First-principles data

r2SCAN gives the (001) surface of YZr5In6 (space group Immm) (6.7 Å film) a mean nearest-neighbour distance of 3.133 Å, a film thickness measured between the outermost atomic centers of 4.730 Å and a minimum distance between any two atoms of 3.071 Å. PBEsol gives neutral lithium on the rhodium site in Li2CuRhO4 (lithium copper rhodium oxide) (space group P2/m) (cell size N_atoms = 32) an electronic density of states near the Fermi level (within about 0.4 eV) of 0.467 states/eV per atom, a spin polarisation in the vicinity of the Fermi level of -18.70 %, a total magnetic moment per cell of 3.243 μ_B and a maximum local spin moment of 0.592 μ_B. PET-OMat-S (machine-learned potential) predicts that a neutral Cu vacancy (next to 3 Al and 9 Cu) in NiCu2Al (space group Cm) (36-atom cell, from the pure elements) has a defect formation energy of 1.09 eV. SevenNet-l3i5 (machine-learned potential) predicts that Li2MgCoN2 (lithium magnesium cobalt nitride) (space group R3m) (remark: not the ground state) has a stiffness matrix element C44 of 85.75 GPa, a VRH Poisson's ratio of 0.235, a longitudinal wave velocity of the polycrystalline aggregate of 7.054 km/s, a S-wave velocity of the polycrystalline material of 4.150 km/s and a Debye temperature from elastic constants of 643.1 K. HSE06 predicts that a (001) slab of marrite (AgPbAsS3) (10.8-Å-thick slab) has a mean nearest-neighbour distance of 2.394 Å, a film thickness measured between the outermost atomic centers of 9.633 Å and a minimum distance between any two atoms of 2.222 Å. revM06 gives platinum incorporated on the aluminum sublattice in chalcopyrite CuAlS2 (substituted fraction x = 1/8) (remark: doubtful) a total magnetic moment per cell of 1 μ_B. HSE06 predicts that a (001) slab of Pt-Cu compound Pt2Cu (space group Cmcm) (7.7-Å-thick slab) (remark: doubtful: it includes the strain energy of another functional's geometry) has a surface formation energy of 1.96 J m-2. PBEsol predicts that a neutral vanadium vacancy in V-Mo compound VMo6 (space group R-3m) (Mo-rich case, periodic cell with 28 atoms) (remark: doubtful) has a defect formation energy of 3.31 eV. r2SCAN+rVV10 gives vanadium incorporated on the molybdenum sublattice (next to 4 S and 2 Te) in a sheet of ordered MoS1.5Te0.5 (substituted fraction x = 1/12) (remark: doubtful) a VBM depth below vacuum of 6.09 eV. BLYP predicts that the Sr-Ni compound Sr2Ni3 (space group Immm) has an average volume per atom of 21.7 Å³ per atom. HSE06 gives Cr4SnSe8 (space group F-43m) an electronic density of states near the Fermi level (within about 0.4 eV) of 0.175 states/eV per atom, a spin polarisation in the vicinity of the Fermi level of 65.52 % and a maximum local spin moment of 3.094 μ_B. PBEsol gives a (100) slab of Ti-Ru-Ni-Al compound Ti2Ru3Ni2Al3 (space group C2/m) (11.9-Å-thick slab) a surface formation energy of 2.47 J m-2.